rhombohedral Mg<sub>2</sub>InSbO<sub>6</sub> in R3, temperature: 300 by Boltzmann equation in PET-MAD, on a structure that the potential relaxed and DFT didn't -> MLIP-BTE fraction of phonon thermal conductivity arising from intermode tunneling at 300 K 3.01 %, four-phonon scattering rate normalized to the total rate for heat-carrying phonons at 300 K (BTE with MLP force constants) 2.7 %, MLIP-BTE mean free path Λ<sub>50</sub> at 50% thermal conductivity accumulation at 300 K 71.2 nm, aa component of the lattice thermal conductivity tensor at 300 K (phonon Boltzmann equation, ML interatomic potential) 9.84 W/m-K, κ<sub>ph</sub>,b (300 K, MLIP + BTE) 9.84 W/m-K, κ<sub>ph</sub> ∥ c (300 K, BTE, ML potential) 9.79 W/m-K
HgZn2Te3 in Cc, (22-1) surface by r2SCAN+rVV10 -> surface energy γ 0.46 J/m²
BaMg11Au in C2/m, (110) surface by DFT (r2SCAN) -> surface energy γ 0.70 J/m²
orthorhombic ordered Mg<sub>0.75</sub>Hg<sub>0.25</sub>S in Pmn2<sub>1</sub>, (120) facet by DFT (r2SCAN) -> surface energy γ 0.48 J/m²
TaWSe4 in P-6m2 by optB86b-vdW -> cell volume per atom 21.3 Å^3/atom
tetragonal WMo<sub>2</sub>O<sub>6</sub> (tungsten molybdenum oxide) in P4<sub>2</sub>/mnm by r2SCANh -> E<sub>form</sub> -2.06 eV/atom
HgGa4P4Se in R3m by hybrid DFT (HSE06) -> calculated smallest valence-to-conduction band separation at the same k-point 1.70 eV
monoclinic CaGa<sub>2</sub>O<sub>4</sub> (calcium gallate) in P2<sub>1</sub>, (10-1) facet by r2SCAN+rVV10 -> surface energy γ 1.24 J/m²
Ho3ScO6 in R-3, (0001) surface by DFT (r2SCAN) -> surface energy γ 1.48 J/m²
Pd₈AuTe₂ in No. 12 by DFT (r2SCAN) -> theoretical density 11.65 g/cm3, energy above the convex hull of competing phases 9 meV atom⁻¹, cohesion energy 3.92 eV/atom, D(E<sub>F</sub>) 0.47 per eV per atom
tetragonal Y<sub>3</sub>Ru<sub>2</sub>Cu intermetallic in P4/mmm by DFT (r2SCAN) -> cell volume per atom 20.0 Å^3/atom
RbNa2NbO4 in I-42m, (101) surface by DFT (r2SCAN) -> surface energy γ 0.47 J/m²
orthorhombic ordered Mg<sub>0.5</sub>Zn<sub>0.5</sub>S in Pna2<sub>1</sub>, temperature: 900, bands: hse06, carriers: electrons, doping: 19 by r2SCAN's bands fitted to HSE06's (with spin-orbit coupling) -> energy gap E<sub>g</sub> of the band structure used, at the HSE06+SOC level 4.00 eV
hexagonal ScAlCO in P6<sub>3</sub>mc by DFT (r2SCAN) -> ε<sub>∞</sub> 7.02, frequency of the lowest Γ-point optical mode 128 cm-1, highest phonon frequency at Γ with the non-analytical term correction 829 cm-1
Sc4C2As in Cmcm, wavelength: 633, thickness: 10 by DFT-PBEsol -> ⟨σ<sub>abs</sub>⟩/V over the 400–700 nm band for a small sphere in H₂O 12.8 μm² per μm³, ⟨σ<sub>abs</sub>⟩/V over the 700–1350 nm band for a small sphere in H₂O 4.6 μm² per μm³, ⟨ε<sub>2</sub>^inter⟩ (λ = 800–2500 nm) 13.2
YNiAl4 in Cmcm by DFT (r2SCAN) -> G 67 GPa, Young's modulus of elasticity 164 GPa
Cd5Se4S in P3m1 by Boltzmann equation in r2SCAN+rVV10 -> r2SCAN+rVV10 anisotropy ratio (max/min) of the lattice thermal conductivity at 300 K 1.25, κ<sub>lat</sub> along the lowest-conductivity axis (T = 300 K, r2SCAN+rVV10) 3.84 W/m-K, average frequency-normalised phonon broadening at 300 K from r2SCAN including dispersion interactions 2.4 %, average κ<sub>L</sub> at 300 K (BTE, r2SCAN) 4.47 W/m-K
orthorhombic CuMgVO<sub>4</sub> (copper magnesium vanadium oxide) in Cmcm by DFT (r2SCAN) -> average sound velocity v<sub>m</sub> 3.90 km/s, maximum sound velocity over all directions 7.12 km/s, lowest elastic wave velocity along any direction 3.22 km/s, polycrystalline acoustic impedance 29.8 MRayl, Cahill's glass limit of the phonon thermal conductivity at 300 K 1.26 W/m-K
cubic ordered Mg<sub>0.75</sub>Cd<sub>0.25</sub>Se in P-43m, (210) facet by DFT (r2SCAN) -> surface energy γ 0.74 J/m²
La3YTi4O14 in R-3m by DD-r2SCANH with spin-orbit coupling -> calculated energy gap 4.87 eV
monoclinic Ca<sub>4</sub>Ni<sub>2</sub>RuC<sub>5</sub> (calcium nickel ruthenium carbide) in C2 by DFT (r2SCAN) -> cell volume per atom 16.1 Å^3/atom
Mn3Co4Al in I4/mmm by r2SCAN+DMFT at 600 K with a fixed double counting, paramagnetic, with an assumed rate for phonons -> ρ<sub>DMFT</sub>(600 K) 148 uOhm cm, thermoelectric power calculated within DMFT at 600 K 16.3 μV K⁻¹
monoclinic V<sub>5</sub>Te<sub>8</sub> (vanadium telluride) in C2/m, (11-1) facet by DFT (r2SCAN) -> surface energy γ 0.34 J/m²
SrAl3 in P63/mmc by DFT (r2SCAN) -> spin polarization of the current (negative for minority spin) 0.00 %, smallest unscreened plasma frequency for any polarisation direction 3.87 eV, largest principal value of the plasma frequency tensor 4.22 eV, resistivity–MFP product 18.9 10⁻¹⁶ Ω m², resistivity–mean free path product along the most favorable axis 18.8 10⁻¹⁶ Ω m², ρλ along the worst axis 18.9 10⁻¹⁶ Ω m²
Mg2TeSe in P-4m2 by r2SCAN+rVV10 -> net magnetization 0.00 μB/atom
tetragonal CeIr<sub>2</sub>P<sub>2</sub> (cerium iridium phosphide) in P4/nmm by DFT (r2SCAN) -> G 94 GPa, Young's modulus of elasticity 241 GPa
rhombohedral Bi<sub>2</sub>Sb<sub>2</sub>S<sub>3</sub> in R-3m, (10-17) facet by r2SCAN+rVV10 -> WF 4.30 eV
tetragonal NaSn<sub>4</sub>Se<sub>5</sub> (sodium tin selenide) in I4/m by r2SCAN+rVV10 -> K<sub>0</sub> 51 GPa
triclinic Co<sub>2</sub>P<sub>3</sub>O<sub>10</sub> in P-1 by Boltzmann equation in r2SCAN+U -> κ<sub>C</sub>/(κ<sub>P</sub> + κ<sub>C</sub>) at T = 300 K (r2SCAN+U phonon BTE) 25.02 %, mode-averaged phonon linewidth normalized by frequency at 300 K in r2SCAN with a Hubbard U correction 3.6 %
forsterite (magnesium orthosilicate) by HSE06, without spin-orbit coupling -> calculated photodiode band gap 6.70 eV
namansilite (NaMnSi<sub>2</sub>O<sub>6</sub>) by r2SCAN+U -> E<sub>form</sub> -2.73 eV/atom
B1 lanthanum antimonide by DFT (r2SCAN) -> K<sub>0</sub> 55 GPa; vs expt.: bulk modulus 71.5 GPa